First-principles data

| Crystal | Symmetry | Method | Remark | E_f [eV atom⁻¹] |
|---|---|---|---|---|
| scandium niobium sulfide ScNbS4 | C2/m | r²SCAN | - | -1.40 |
| Hf4CN3 | P4/mmm | HSE | doubtful: it includes the strain energy of another functional's geometry | -1.63 |
| LaLuCu2O2Se2 | P4mm | rSCAN | doubtful: it includes the strain energy of another functional's geometry | -2.15 |
| beryllium silver titanium selenide BeAg2TiSe4 | I-4 | r²SCAN+rVV10 | - | -0.68 |
| Sn4CGe3 | P-4m2 | LDA | doubtful: it includes the strain energy of another functional's geometry | 0.38 |
| Ca3AgAl3Sn2 intermetallic | P-62m | GGA-PBEsol | - | -0.49 |
| SnHf2SiO8 | Immm | r²SCAN | - | -2.96 |
| Pb2Sn2TeS2Se | Cm | PET-OMAD-S (machine-learned potential) | - | -0.44 |